Q: What does r2SCAN shifted to the HSE06 gap give for benitoite-type KMgO9P3?
A: The direct absorption onset at α = 1 μm⁻¹ is 8.49 eV, the computed absorption onset relative to the band gap is 1.48 eV, the direct absorption onset at α = 10 μm⁻¹ is 9.22 eV, the direct absorption coefficient at 589 nm is 0.00 per μm and the ideal solar conversion efficiency of a 0.5 micron thick PV cell without phonon-assisted absorption is 0.0 %.

Q: What does r2SCAN meta-GGA give for CsNaC2 (space group Pbcm)?
A: The effective mass of electrons is 0.85 mₑ.

Task: estimate the r2SCAN+U result for monoclinic ferric selenate (space group P21/c, No. 14).
Answer: C46 -1.6 GPa

Task: estimate the r2SCAN meta-GGA result for clinoenstatite (MgSiO3) (space group P21/c).
Answer: C44 79.4 GPa, C55 89.1 GPa, C66 89.3 GPa, C15 -12.5 GPa, C25 -7.8 GPa and C35 -30.9 GPa

Q: What does r2SCAN+rVV10 shifted to the HSE06 gap give for monoclinic BaCl5La (space group C2/c, No. 15)?
A: The refractive index n for 589 nm light polarised at 42° to the c axis is 1.84, the refractive index n along [010] at λ = 589 nm is 1.88 and the principal refractive index at 589 nm (45° from a) is 1.88.

Q: What does r2SCAN+U+rVV10 give for rhombohedral CaI6MnRb2 (space group R-3, No. 148)?
A: The heat of formation is -1.47 eV/atom.

Task: estimate the r2SCAN meta-GGA result for rhombohedral Sn4Ti6Y (space group R-3m, No. 166).
Answer: EFG V_zz (Y) -4.07 ×10²¹ V/m², (V_xx − V_yy)/V_zz at the Y site 0.00, EFG V_zz (Ti) -3.29 ×10²¹ V/m², (V_xx − V_yy)/V_zz at the Ti site 0.06, Ti quadrupolar coupling constant C_Q (absolute value) 19.7 MHz and position of the highest-frequency peak in the titanium NQR spectrum 4.21 MHz

Q: What does r2SCAN meta-GGA give for orthorhombic CoCu2Y3 (space group Pnma, No. 62)?
A: The heat of formation is -0.13 eV/atom.